{"compound": "Ge(100) (2×1) reconstructed surface with every dimer atom capped by one H", "system": "inhibitor layer of (dimethylamino)trimethylsilane (bound by SiMe3(NMe2) + H* → SiC3H9* + C2H7N), 1.28 nm² supercell", "method": "ωB97M-V//r²SCAN+rVV10", "remark": "r2SCAN+rVV10 missed its lab check on layers' densities and losses; the full layer is unfavourable at 200 °C and 100 Pa; this layer may not form", "saturation packing density, limited by available sites or by a loss of over 0.5 eV in energy gain relative to the first molecule [molecules per nm²]": 3.1}
{"compound": "amorphous Si3N4 with 4.3 NH2 and 4.3 NH per 100 Å² of surface", "system": "reaction N-H* + MoO2Cl2 → N-MoO2Cl* + HCl at a full inhibitor layer of trichloro(propyl)silane (bound by Si(nPr)Cl3 + H* → SiC3H7Cl2* + HCl; 2.6 per nm²), less one molecule per cell,, surface cell area 1.16 nm², p = 10 Pa", "method": "transition-state theory on r²SCAN+rVV10", "remark": "not checked against measurements; from a constrained structure, not a true saddle; its edge-sharing tetrahedra may be unusually reactive; one patch of a glass that a learned potential made; the slab has a lower form; with estimated vibrations", "lg(r_net / s⁻¹) per site, competing pathways excluded, T = 250 °C": -3.9, "lg(r_net / s⁻¹) per site, competing pathways excluded, T = 400 °C": -3.1, "lg(r_net / s⁻¹) per site, competing pathways excluded, T = 550 °C": -2.6}
{"compound": "Rh(111) + 16.1 H/nm² (adsorbed on the bare surface)", "system": "reaction 1/2 H2(g) → H(surface), 0.75 nm² surface cell", "method": "r²SCAN+rVV10", "remark": "this method missed its lab check; r2SCAN+rVV10's magnetism here may be an artefact", "mean reaction energy between zero coverage and this coverage [eV]": -0.59, "mean energy change of the reaction on going from 12.1 nm⁻² to this coverage [eV]": -0.55}
{"compound": "cubic yttrium oxide", "space_group": "Ia-3", "system": "Hf-for-Y substitution (HfY), charge +1, on the Y site with 6 O at 2.25 to 2.33 Å, atom: O with 1 Hf at 2.09 Å and 3 Y at 2.32 to 2.39 Å, 2.1 Å from the defect", "method": "PBEsol ΔSCF on r²SCAN geometries", "remark": "such values missed their lab check", "O 1s core-level shift relative to the perfect crystal [eV]": 0.58}
{"compound": "baddeleyite (zirconia)", "system": "La-for-Zr substitution (LaZr), charge +1, spin 1, about C1 symmetry, nucleus: Zr with 7 O at 2.05 to 2.21 Å, 2.05 Å from the atom with the most spin", "method": "r²SCAN on HSE06 geometries", "remark": "a lower, rearranged state exists; the isotropic part is numerically unsure by about 3 MHz; the isotropic part lacks core polarization; in a test radical the isotropic part was over 25% off the all-electron value", "⁹¹Zr isotropic hyperfine coupling constant [MHz]": 6.55}
{"compound": "amorphous oxide with a metal composition of In:Ga:Zn = 1:3:6", "system": "O atom (bonded to 1 Ga and 3 Zn; 3.48 Å from the defect) at an O vacancy (charge 0; the missing O was bonded to 1 In, 1 Ga and 1 Zn; nearest metals Ga at 1.7 Å, In at 1.8 Å, Zn at 2.5 Å, Zn at 3.3 Å and Zn at 3.5 Å)", "method": "r²SCAN", "remark": "such values missed their lab check; a learned potential made the glass", "oxygen-17 quadrupolar coupling C_Q [MHz]": -2.70, "EFG asymmetry parameter η": 0.53}
{"compound": "NH3-aided aqueous reaction of water with the InAs model cluster In(OH)2(H2O)-AsH2 that breaks the In–As bond", "system": "3 additional explicit water molecules, 1 M etchant, pathway in which the metal first binds the incoming group", "method": "ωB97M-V/C-PCM//B3LYP-D4", "remark": "this method missed its lab check; the metal has fewer neighbors than in many solids, so may react far more easily than its film; the metal may hold too few waters; ωB97M-V's barriers on metals are below measured ones", "activation free energy at 25 °C (largest rise from the reactants or any earlier minimum) [kJ/mol]": 124.1, "base-10 logarithm of the per-bond Eyring rate in s⁻¹ at 25 °C and an etchant concentration of 1 mol L⁻¹": -8.9}
{"compound": "atomic Cl adsorbed on amorphous SiO2 with 4.1 Si-CH3 per nm²", "system": "θ = 0.69 nm⁻²", "method": "HSE06-D3//r²SCAN+rVV10", "remark": "not checked against measurements; one small patch, and a learned potential made the glass; at best metastable, as a reacted form is lower in r2SCAN+rVV10", "electronic adsorption energy ΔE_ads, exothermic negative [eV]": -0.33, "energy of adsorption from half an isolated Cl2 molecule [eV]": 0.98}
{"compound": "YZn12", "space_group": "I4/mmm", "system": "r2SCAN structure", "method": "r²SCAN + Boltzmann transport with a constant mean free path", "remark": "this method missed its lab check; the mean Hall coefficient's sign depends on the scattering that is assumed; the bands' parts of the mean Hall coefficient nearly cancel, so unequal scattering could change even its sign", "initial slope dρ_H/dB of the ordinary Hall resistivity for B ∥ a at 295 K (negative if electron-like) [×10⁻¹⁰ m³/C]": -0.480, "ordinary Hall resistivity per unit field ρ_H/B at 295 K for weak B along c (negative for electron-like conduction) [×10⁻¹⁰ m³/C]": 4.48, "ordinary Hall effect (OHE) coefficient averaged over orientations at 295 K (weak field, negative for electrons) [×10⁻¹⁰ m³/C]": 1.17}
{"compound": "Ta replacing Cu at the (101)[010] STGB in θ-CuAl2", "system": "site of lowest segregation energy, one solute atom per 0.92 nm²", "method": "r²SCAN", "remark": "a lower structure of the clean boundary exists", "minimum Ta-Al distance from the solute [Å]": 2.58, "minimum Ta-Cu distance from the solute [Å]": 2.99, "Ta solute Voronoi volume [Å3]": 16.1}
{"compound": "Ta on Mo's site beside O on S's site in free-standing monolayer 2H-MoS2", "method": "HSE", "favoured charge state q for E_F in the middle of the gap [e]": -1, "maximum stable charge state [e]": 0.00, "lowest stable charge state [e]": -1}
{"compound": "Mn(EtCp)2 adsorbed on bare Cu(111)", "system": "associative (non-dissociative) adsorption at 0.67 nm⁻²", "method": "r²SCAN+rVV10", "remark": "this method missed its lab check", "electronic adsorption energy ΔE_ads, exothermic negative [eV]": -1.25}
{"compound": "diamond cubic silicon", "space_group": "Fd-3m", "system": "Au–F complex (Au_Si–F_i), total magnetization (μB): 2 for q = 0, 1 for q = -1", "method": "r²SCAN", "remark": "it has rearranged away from the named sites; the spin is unsure; a lower electronic state was found; one vibration describes it poorly; such barriers missed their lab check, and real ones can be far lower", "E_b,n (classical, CC diagram, q = 0 before capture) [eV]": 0.01, "nonradiative electron capture barrier in the Marcus approximation, charge state 0 before capture [eV]": 0.00, "hole capture barrier from Marcus theory (initial charge state -1) [eV]": 0.39}
{"compound": "step Al(C2H5)3(ad) + [Co(tmeda)Cl2](ad) → Al(C2H5)3Cl(ad) + [Co(tmeda)Cl](ad) at the Al/Co-terminated (110) face of CoAl", "system": "tmeda: tetramethylethylenediamine", "method": "rev-vdW-DF2", "remark": "this method missed its lab check; only an estimate, as no saddle converged", "ΔE‡ from the separately adsorbed reactants [eV]": 1.05}
{"compound": "an isolated pair of neutral Rh and Au atoms", "system": "lowest electronic state found, relative to the separate atoms", "method": "scalar-relativistic ωB97M-V", "remark": "not checked against measurements", "E_int at R = 0.4 Å [eV]": 7984.0, "E_int at R = 0.45 Å [eV]": 5546.8, "E_int at R = 0.5 Å [eV]": 3959.0, "E_int at R = 0.6 Å [eV]": 2170.6, "E_int at R = 0.7 Å [eV]": 1250.3, "E_int at R = 0.8 Å [eV]": 730.6}
{"compound": "amorphous In-Zn oxide (In:Zn = 1:1)", "system": "O atom (bonded to 3 In and 1 Zn; 3.40 Å from the defect) at an O vacancy holding two H (charge +2; as one H on metal and a hydroxyl; the missing O was bonded to 4 In; nearest metals In at 1.9 Å, In at 2.2 Å, In at 2.3 Å, In at 2.3 Å and Zn at 3.5 Å)", "method": "r²SCAN", "remark": "such values missed their lab check; a learned potential made the glass", "oxygen-17 quadrupolar coupling C_Q [MHz]": -3.51, "EFG asymmetry parameter η": 0.54}